Computed values

When Ca3 O6 V1 [R-3] is calculated with r2SCAN, the density is 3.31 g/cm³, the energy above competing phases is 196 meV/atom, the cohesive energy is 5.59 eV/atom and the states at Fermi level is 0.70 per eV per atom. When pyrochlore Mn2In2O7 is calculated with r²SCAN+U, the density is 6.50 g/cm³ and the energy above competing phases is -26 meV/atom. We ran r2SCAN on Al1 C1 N1 Si1 [Pmc21] and found that its density is 3.24 g/cm³, its energy above competing phases is 122 meV/atom and its cohesive energy is 6.01 eV/atom. When MnIr8 [I4/mmm] is calculated with r2SCAN, the density is 20.87 g/cm³, the energy above competing phases is 26 meV/atom, the cohesive energy is 6.79 eV/atom and the states at Fermi level is 0.71 per eV per atom. When Cu3 Ir1 [R-3m] is calculated with r2SCAN, the density is 12.78 g/cm³, the energy above competing phases is 56 meV/atom, the cohesive energy is 4.63 eV/atom and the states at Fermi level is 0.50 per eV per atom. We ran r2SCAN on beta-HgS [F-43m] and found that its density is 7.42 g/cm³, its cohesive energy is 1.92 eV/atom and its states at Fermi level is 0.004 per eV per atom. Experiment gives it a density of 7.7 g/cm³ (metacinnabar (α', cubic)) and a cohesive energy of 95 kcal/mol (four-coordinate structure). When Er1 Fe17 Nd1 [R3m] is calculated with r2SCAN, the density is 7.97 g/cm³, the energy above competing phases is 39 meV/atom and the states at Fermi level is 0.60 per eV per atom. We ran r2SCAN on ordered ZnTe0.5S0.5 [Cm] and found that its density is 5.08 g/cm³, its energy above competing phases is 50 meV/atom and its cohesive energy is 2.77 eV/atom. We ran r2SCAN on Al1 Fe5 Si4 [P212121] and found that its density is 6.18 g/cm³, its energy above competing phases is 39 meV/atom, its cohesive energy is 4.82 eV/atom and its states at Fermi level is 0.49 per eV per atom. When Bi5 La1 O9 [Cm] is calculated with r²SCAN+rVV10, the density is 8.89 g/cm³, the energy above competing phases is 73 meV/atom and the cohesive energy is 4.54 eV/atom. We ran r²SCAN+U on VO2(B) and found that its density is 4.03 g/cm³, its energy above competing phases is 8 meV/atom and its states at Fermi level is 0.25 per eV per atom. In the lab, it shows a density of 4.05 g/cm³ (VO2(B)). We ran r²SCAN+U on Ca1 Cu2 O8 V2 [P21/c] and found that its density is 3.89 g/cm³ and its energy above competing phases is 17 meV/atom. We ran r2SCAN on C1 Zn1 Zr2 [Cmcm] and found that its density is 6.60 g/cm³, its energy above competing phases is 11 meV/atom, its cohesive energy is 5.80 eV/atom and its states at Fermi level is 0.37 per eV per atom. We ran r2SCAN on Ge2 La2 Si1 [C2/m] and found that its density is 6.06 g/cm³, its energy above competing phases is 38 meV/atom, its cohesive energy is 4.87 eV/atom and its states at Fermi level is 0.45 per eV per atom. When Li2O [Fm-3m] is calculated with r²SCAN+rVV10, the density is 2.09 g/cm³, the energy above competing phases is -735 meV/atom and the cohesive energy is 4.04 eV/atom. Experiment gives it a density of 2.013 g/cm³ (given as specific gravity) and a cohesive energy of 4.01 eV per atom (heats of formation). We ran r2SCAN on diaspore-type GaO(OH) and found that its density is 5.20 g/cm³, its energy above competing phases is -13 meV/atom and its cohesive energy is 4.44 eV/atom. When it is measured, the density is 5.23 g/cm³ (orthorhombic, 298 K).